Simulation summary

harmonic transition-state theory on RPBE//rev-vdW-DF2 gives the reaction SiH3F* → SiH2F* + H* on Ni/Si-terminated NiSi(010) (axes b < a < c) (remark: the barrier may be too low, as DFT didn't follow the whole path) a log10 of the forward rate constant in s⁻¹ (200 °C) of 11.7, a log10 of the forward rate constant in s⁻¹ (300 °C) of 12.0, a log10 of the forward rate constant in s⁻¹ (400 °C) of 12.2 and a log10 of the reaction probability per collision from the gas (300 °C) of -2.2.

harmonic transition-state theory on r2SCAN+rVV10//rev-vdW-DF2 gives the reaction RuCp(CO)* → Ru(CO)* + (Cp)* on Ru(10-15) (remark: the same calculation in rev-vdW-DF2 missed its lab check on barriers; an adsorbate's ring lies on the surface, and has nearly left its metal) a log10 of the forward rate constant in s⁻¹ (200 °C) of 4.9, a log10 of the forward rate constant in s⁻¹ (300 °C) of 6.4 and a log10 of the forward rate constant in s⁻¹ (400 °C) of 7.5.

harmonic transition-state theory on rev-vdW-DF2 predicts that (CH3)3CNH2* dissociation into (CH3)3CNH* + H* on the Mo(110) surface at an acac coverage of 2.3 nm⁻² (1.75 nm² cell, acac: acetylacetonate) (remark: this method missed its lab check on clean surfaces' barriers; the layer has a lower arrangement that the search missed; the barrier may be too high, as the path starts above the reactants' lowest state; may be too fast, as any rise to the separated fragments isn't counted) has a log10 of the forward rate constant in s⁻¹ (200 °C) of 3.4, a log10 of the forward rate constant in s⁻¹ (300 °C) of 5.1 and a log10 of the forward rate constant in s⁻¹ (400 °C) of 6.3.

harmonic transition-state theory on optB88-vdW//rev-vdW-DF2 predicts that the reaction CH3C(O)CHC(CH2)O* → CH3CCHC(CH2)O* + O* on Al/Cu-terminated η2-CuAl(001) (axes b < c < a) (remark: the same calculation in rev-vdW-DF2 missed its lab check on barriers) has a log10 of the forward rate constant in s⁻¹ (200 °C) of -1.3, a log10 of the forward rate constant in s⁻¹ (300 °C) of 1.0, a log10 of the forward rate constant in s⁻¹ (400 °C) of 2.6 and a log10 of the backward rate constant in s⁻¹ (300 °C, per site at unit coverages) of -2.1.

harmonic transition-state theory on RPBE//rev-vdW-DF2 predicts that the reaction Ru(tmm)(CO)3* → Ru(CO)3* + tmm* on Al-terminated RuAl(100) precovered with 16.1 H per nm² (1.61 nm² cell, tmm: trimethylenemethane) (remark: DFT didn't follow the whole path; may be too fast, as any rise to the separated fragments isn't counted) has a log10 of the forward rate constant in s⁻¹ (200 °C) of 12.4, a log10 of the forward rate constant in s⁻¹ (300 °C) of 12.5, a log10 of the forward rate constant in s⁻¹ (400 °C) of 12.5 and a log10 of the reaction probability per collision from the gas (300 °C, if the layer doesn't block it) of -4.2.

harmonic transition-state theory on RPBE//rev-vdW-DF2 predicts that CH3N(C)CHCNC(ads) → CH3N(C)CHC(ads) + CN(ads) on Co(0001) has a log10 of the forward rate constant in s⁻¹ (200 °C) of 7.3, a log10 of the forward rate constant in s⁻¹ (300 °C) of 8.3, a log10 of the forward rate constant in s⁻¹ (400 °C) of 9.1 and a log10 of the backward rate constant in s⁻¹ (300 °C, per site at unit coverages) of 5.1.

harmonic transition-state theory on RPBE//rev-vdW-DF2 predicts that the decomposition AlH(CH3)* → AlH* + CH3* on θ-CuAl2(101) with Al/Cu termination has a log10 of the forward rate constant in s⁻¹ (200 °C) of 2.6, a log10 of the forward rate constant in s⁻¹ (300 °C) of 4.3, a log10 of the forward rate constant in s⁻¹ (400 °C) of 5.5 and a log10 of the backward rate constant in s⁻¹ (300 °C, per site at unit coverages) of 6.3.

harmonic transition-state theory on rev-vdW-DF2 predicts that hydrogen transfer from CH2CCHCCH2* to the Sc/Si-terminated ScSi(010) surface (c < a < b axis convention) to give CH2CCCCH2* and H* (remark: this method missed its lab check on barriers) has a log10 of the forward rate constant in s⁻¹ (200 °C) of -0.2, a log10 of the forward rate constant in s⁻¹ (300 °C) of 2.2, a log10 of the forward rate constant in s⁻¹ (400 °C) of 3.8 and a log10 of the backward rate constant in s⁻¹ (300 °C, per site at unit coverages) of 2.3.

harmonic transition-state theory on rev-vdW-DF2 gives the reaction Ir(CH2CHCHCH2)(Cp)* → Ir(cyclo[CCHCHCHCH])(CH2CHCHCH2)* + H* on Ir(111) precovered with 5.6 NH per nm² (1.61 nm² surface supercell) (remark: this method missed its lab check on clean surfaces' barriers; the layer rearranges into a lower form than its reference; the layer has a lower arrangement that the search missed; counts from the reactant's rearranged layer; the top may be too high, as its layer is in a higher form than the reactant's; the search may have missed a lower arrangement of the layer; may be too fast, as any rise to the separated fragments isn't counted) a log10 of the forward rate constant in s⁻¹ (200 °C) of 6.8, a log10 of the forward rate constant in s⁻¹ (300 °C) of 7.8 and a log10 of the forward rate constant in s⁻¹ (400 °C) of 8.5.

harmonic transition-state theory on rev-vdW-DF2 gives the reaction HI* → H* + I* on Ni-terminated δ-Ni2Si(100) (axes b < a < c) precovered with 6.7 I per nm² (1.05 nm² surface supercell) (remark: this method missed its lab check on clean surfaces' barriers; the barrier may be too high, as the path starts above the reactants' lowest state; the saddle is mainly another motion than the bond's breaking) a log10 of the forward rate constant in s⁻¹ (200 °C) of 10.1, a log10 of the forward rate constant in s⁻¹ (300 °C) of 10.6, a log10 of the forward rate constant in s⁻¹ (400 °C) of 10.9 and a log10 of the backward rate constant in s⁻¹ (300 °C, per site at unit coverages) of 5.0.

harmonic transition-state theory on rev-vdW-DF2 gives CHCHCCH(O)CH2CH2CC* dissociation to CHCHCCH(O)CH2CHCC* + H* at the (100) surface of rhodium (remark: this method missed its lab check on barriers) a log10 of the forward rate constant in s⁻¹ (200 °C) of 3.0, a log10 of the forward rate constant in s⁻¹ (300 °C) of 4.8, a log10 of the forward rate constant in s⁻¹ (400 °C) of 6.1 and a log10 of the backward rate constant in s⁻¹ (300 °C, per site at unit coverages) of 8.6.

harmonic transition-state theory on r2SCAN+rVV10//rev-vdW-DF2 gives the reaction Mo((CH3)3CN)2(N(CH3)2)2* + H* → Mo((CH3)3CN)2(N(CH3)2)* + HN(CH3)2* on Si-terminated Mo3Si(110) (remark: the same calculation in rev-vdW-DF2 missed its lab check on barriers; a lower path, on which other bonds change too, may exist) a log10 of the forward rate constant in s⁻¹ (200 °C, per site at unit coverages) of -0.2, a log10 of the forward rate constant in s⁻¹ (300 °C, per site at unit coverages) of 2.4 and a log10 of the forward rate constant in s⁻¹ (400 °C, per site at unit coverages) of 4.2.

harmonic transition-state theory on rev-vdW-DF2 predicts that the reaction NiCp(NO)* → Ni(Cp)* + NO* on Al/Ni-terminated NiAl(110) precovered with 22.4 Ni per nm² (0.94 nm² surface supercell) (remark: this method missed its lab check on clean surfaces' barriers; the surface itself rearranges; the layer rearranges into a higher form than its reference, and a lower one may exist; an adsorbed state may be short-lived; may be too fast, as any rise to the separated fragments isn't counted) has a log10 of the forward rate constant in s⁻¹ (200 °C) of 7.9, a log10 of the forward rate constant in s⁻¹ (300 °C) of 8.6 and a log10 of the forward rate constant in s⁻¹ (400 °C) of 9.2.

harmonic transition-state theory on rev-vdW-DF2 gives the reaction CoCl2* → CoCl* + Cl* on Al/Co-terminated CoAl(110) precovered with 3.3 CH3CH(CH2)CH3 per nm² (0.91 nm² cell) (remark: this method missed its lab check on clean surfaces' barriers; the saddle has no imaginary mode on a rigid slab; the barrier may be too low, as DFT didn't follow the whole path) a log10 of the forward rate constant in s⁻¹ (200 °C) of 10.1, a log10 of the forward rate constant in s⁻¹ (300 °C) of 10.5, a log10 of the forward rate constant in s⁻¹ (400 °C) of 10.8, a log10 of the backward rate constant in s⁻¹ (300 °C, per site at unit coverages) of 1.3 and a log10 of the reaction probability per collision from the gas (300 °C, if the layer doesn't block it) of 0.0.

harmonic transition-state theory on rev-vdW-DF2 gives CH3CCHCCH3(ads) → CH3CCHCCH2(ads) + H(ads) on Al-terminated Ni2Al3(10-11) (remark: this method missed its lab check on barriers) a log10 of the forward rate constant in s⁻¹ (200 °C) of 2.6, a log10 of the forward rate constant in s⁻¹ (300 °C) of 4.3, a log10 of the forward rate constant in s⁻¹ (400 °C) of 5.6 and a log10 of the backward rate constant in s⁻¹ (300 °C, per site at unit coverages) of 4.0.

harmonic transition-state theory on RPBE//rev-vdW-DF2 gives the reaction Si2Cl6* → 2 SiCl3* on Si-terminated tetragonal MoSi2(112) precovered with 12.1 F per nm² (1.24 nm² cell) (remark: the surface itself rearranges; may include a further rebuilding of the surface; only an estimate, as no saddle converged; may be too fast, as any rise to the separated fragments isn't counted; the reactant is unbound in this method, so this means little) a log10 of the forward rate constant in s⁻¹ (200 °C) of -11.3, a log10 of the forward rate constant in s⁻¹ (300 °C) of -6.9 and a log10 of the forward rate constant in s⁻¹ (400 °C) of -3.8.